Within DFT-r2SCAN, the 193Ir Mössbauer spectrum of ZrRuIrSn in I-4m2 is found to have an isomer shift against Ir metal (Ir) of -0.22 mm/s.

Within DFT-r2SCAN, the Mössbauer hyperfine parameters of 193Ir in RhIr in C2/m, #12 is found to have an isomer shift against Ir metal (Ir) of 0.47 mm/s.

The 193Ir Mössbauer spectrum of Nd5Ir2 in C2/c was studied in DFT-r2SCAN, where its isomer shift against Ir metal (Ir) equals 2.59 mm/s.

The Mössbauer hyperfine parameters of 193Ir in RhIr2Pd in R-3m, #166 was studied in DFT-r2SCAN, where its isomer shift against Ir metal (Ir) equals 0.30 mm/s.

Within DFT-r2SCAN, the Mössbauer hyperfine parameters of 193Ir in La3Mg3Ir in Fd-3m, #227 is found to have an isomer shift against Ir metal (Ir) of 3.81 mm/s.

The Mössbauer hyperfine parameters of 193Ir in Ba6IrPd in C2/m, #12 was studied in r2SCAN+rVV10, where its isomer shift against Ir metal (Ir) equals 3.12 mm/s.

Within DFT-r2SCAN, the Mössbauer hyperfine parameters of 193Ir in Sr3Ir2O7 in P2/c, #13 is found to have an isomer shift against Ir metal (Ir) of -1.24 mm/s.

The Mössbauer hyperfine parameters of 193Ir in V2IrB2 in Pnnm, #58 was studied in DFT-r2SCAN, where its isomer shift against Ir metal (Ir) equals 0.90 mm/s.

The Mössbauer hyperfine parameters of 193Ir in Ba3IrO7 in P4/mbm, #127 was studied in DFT-r2SCAN, where its isomer shift against Ir metal (Ir) equals 2.32 mm/s.

Within DFT-r2SCAN, the Mössbauer hyperfine parameters of 193Ir in Ca4IrAg in C2/c, #15 is found to have an isomer shift against Ir metal (Ir) of 1.72 mm/s.

The Mössbauer hyperfine parameters of 193Ir in Mg3RhIr2Ga3 in P-62m, #189 was studied in DFT-r2SCAN, where its isomer shift against Ir metal (Ir) equals 0.28 mm/s.

Within DFT-r2SCAN, the Mössbauer hyperfine parameters of 193Ir in ScIr4Ga3 in P4/mmm, #123 is found to have an isomer shift against Ir metal (Ir) of -0.75 mm/s.

The Mössbauer hyperfine parameters of 193Ir in MnNi6Ir in P4/mmm, #123 was studied in DFT-r2SCAN, where its isomer shift against Ir metal (Ir) equals 1.01 mm/s.

The Mössbauer hyperfine parameters of 193Ir in TiTaCrIr in F-43m, #216 was studied in DFT-r2SCAN, where its isomer shift against Ir metal (Ir) equals 1.94 mm/s and its quadrupole splitting (Ir) equals 0.00 mm/s.

Within DFT-r2SCAN, the Mössbauer hyperfine parameters of 193Ir in Sc8IrIn2 in Immm, #71 is found to have an isomer shift against Ir metal (Ir) of 2.30 mm/s.

The Mössbauer hyperfine parameters of 193Ir in Ti6Ru5Ir in Immm, #71 was studied in DFT-r2SCAN, where its isomer shift against Ir metal (Ir) equals 1.50 mm/s.

Within DFT-r2SCAN, the 193Ir Mössbauer spectrum of CaLa3Ir2 in Ibam is found to have an isomer shift against Ir metal (Ir) of 3.06 mm/s.

Within DFT-r2SCAN, the 193Ir Mössbauer spectrum of Y3IrIn3Ge2 in P-62m is found to have an isomer shift against Ir metal (Ir) of 0.06 mm/s.

The Mössbauer hyperfine parameters of 193Ir in LaRhIr in Imma, #74 was studied in DFT-r2SCAN, where its isomer shift against Ir metal (Ir) equals 1.30 mm/s.

The Mössbauer hyperfine parameters of 193Ir in EuIrGa2 in Cmcm, #63 was studied in DFT-r2SCAN, where its isomer shift against Ir metal (Ir) equals 0.88 mm/s.

Within DFT-r2SCAN, the Mössbauer hyperfine parameters of 193Ir in Zr6IrGa2 in P-62m, #189 is found to have an isomer shift against Ir metal (Ir) of 2.71 mm/s.

The Mössbauer hyperfine parameters of 193Ir in Ti3MoIr2 in Cmmm, #65 was studied in DFT-r2SCAN, where its isomer shift against Ir metal (Ir) equals 1.34 mm/s.

The Mössbauer hyperfine parameters of 193Ir in ScMgRhIr in F-43m, #216 was studied in DFT-r2SCAN, where its isomer shift against Ir metal (Ir) equals 0.60 mm/s and its quadrupole splitting (Ir) equals 0.00 mm/s.

Within DFT-r2SCAN, the 193Ir Mössbauer spectrum of Ir2In2B in Immm is found to have an isomer shift against Ir metal (Ir) of -0.36 mm/s.